We ran PET-MAD-S 1.6 (machine-learned potential) on K4SnS4 (P-43m, No. 215) and found that its ΔHf is -1.18 eV/atom.
We ran PBE on Hf3Zr2B4N (R3m) (remark: doubtful: it includes the strain energy of another functional's geometry) and found that its ΔHf is -0.71 eV/atom.
We ran PBE on AuGaAsCl (I212121, No. 24) and found that its ΔHf is -0.32 eV/atom.
We ran PBE on Ho4Co7Si2 (Pbam, No. 55) and found that its ΔHf is -0.33 eV/atom.
We ran rSCAN on Sn2C5Si (P3m1, No. 156) (remark: doubtful: it includes the strain energy of another functional's geometry) and found that its ΔHf is 1.11 eV/atom.
When H4FeMnO4 (P2/m, No. 10) is calculated with LDA (remark: not the ground state), the ΔHf is -1.31 eV/atom.
Experimentally, MgS (Fm-3m) has a formation enthalpy of -346 kJ/mol (298.15 K). We ran rVV10 on wurtzite MgS (Cmc2₁ starting structure) (remark: doubtful: it includes the strain energy of another functional's geometry) and found that its ΔHf is -1.60 eV/atom.
When NaBiTeSe (P3m1, No. 156) (P3m1-ordered, unlike-pair fraction 50%) is calculated with r2SCAN (remark: doubtful: it includes the strain energy of another functional's geometry), the ΔHf is -0.55 eV/atom.
As measured, InN (P63mc) has a formation enthalpy of -4.8 kcal/mol (298 K). When InN (P63/mmc, No. 194) is calculated with PET-OMAD-S (machine-learned potential), the ΔHf is 0.32 eV/atom.
When BiSbTe3 (R3m, No. 160) is calculated with PBE (remark: doubtful: it includes the strain energy of another functional's geometry), the ΔHf is -0.16 eV/atom.
When SnMoS4 (P2/m, No. 10) is calculated with r2SCAN+rVV10, the ΔHf is -0.57 eV/atom.
Experimentally, NiGa (Pm-3m) has a formation enthalpy of -91 kJ/mol (B2). When B2 NiGa (Pm-3m, No. 221) is calculated with PBEsol, the ΔHf is -0.42 eV/atom.
We ran PET-OMat-S (machine-learned potential) on GeBi2SeTe3 (Imm2, No. 44) and found that its ΔHf is -0.09 eV/atom.
We ran PET-OMat-S (machine-learned potential) on TaRuNiAl (P4mm, No. 99) and found that its ΔHf is -0.46 eV/atom.
We ran PBE on Ho2Mn15In2 (R-3m, No. 166) and found that its ΔHf is 0.12 eV/atom.
We ran SCAN on TaMoCo6 (P-6m2) and found that its ΔHf is -0.01 eV/atom.